{"compound": "La4PbGeI4", "space_group": "C2/m", "method": "rev-vdW-DF2", "ΔH_mix relative to La2PbI2 (R-3m) and La2GeI2 (R-3m) [meV per atom]": 7.509, "Voigt–Reuss–Hill shear modulus [GPa]": 12.68, "Hill Young's modulus EH [GPa]": 32.04, "Γ-point frequency of the computational cell's topmost phonon branch [cm⁻¹]": 157.7, "Poisson's ratio (Voigt–Reuss–Hill average)": 0.264}